First-principles data

[DFT (r2SCAN)] rhombohedral lanthanum oxyfluoride: ion-clamped dielectric constant = 3.13, minimum optical phonon frequency at q = 0 = 90 cm^-1, maximum phonon frequency ω_max at Γ (with NAC) = 547 cm^-1, smallest principal static dielectric constant = 7.09
[DFT (r2SCAN)] LaOI (P4/nmm): ion-clamped dielectric constant = 4.52
[DFT (r2SCAN)] Na5AgGe2S7 (C2/c, #15): ion-clamped dielectric constant = 4.30, minimum optical phonon frequency at q = 0 = 26 cm^-1, maximum phonon frequency ω_max at Γ (with NAC) = 434 cm^-1
[DFT (r2SCAN)] indium telluride chloride (Pm, #6): ion-clamped dielectric constant = 5.43